Crystal  Symmetry  System  Functional  Ionization potential (IP) [eV]
(1 0 0)-oriented TeSe surface  C2  22.3 Å thick  GGA-PBEsol  5.11